DFT results

Task: estimate the r²SCAN result for Zn2Fe2OSe3 (C222).
Answer: E_form -0.66 eV/atom

Q: What does PET-OMAD-S (machine-learned potential) give for Ga2InAl3As2P4 (C2)?
A: The E_form is -0.40 eV/atom.

Task: estimate the rev-vdW-DF2 result for InAl5N4P2 (R3) (remark: doubtful: it includes the strain energy of another functional's geometry).
Answer: E_form -0.84 eV/atom

Task: estimate the PET-OMat-S (machine-learned potential) result for SnMgPAs (Cc).
Answer: E_form -0.32 eV/atom

Q: What does mBEEF give for Sr2AsBr (R-3m)?
A: The E_form is -1.83 eV/atom.

Task: estimate the PBEsol result for SrCaLa4C2Sn2 (I4/mmm).
Answer: E_form -0.43 eV/atom

Task: estimate the r2SCAN+rVV10 result for Zr3HfN2 (Amm2).
Answer: E_form -1.43 eV/atom

Q: What does r²SCAN give for ZnCd2Se3 (P3m1)?
A: The E_form is -0.77 eV/atom.

Q: What does OFR2 give for NiRhSi4 (R-3m)?
A: The E_form is -0.42 eV/atom.

Q: What does WC give for Cd3Sc3As3SeS2 (Cm) (remark: doubtful: it includes the strain energy of another functional's geometry)?
A: The E_form is -0.75 eV/atom.

Q: What does r2SCAN+D3(BJ) give for In2Zn2MgO6 (R3m) (remark: doubtful: it includes the strain energy of another functional's geometry)?
A: The E_form is -1.90 eV/atom.

Task: estimate the PET-OMat-S (machine-learned potential) result for Rb2CrH5 (P4/mmm) (remark: not the ground state).
Answer: E_form -0.12 eV/atom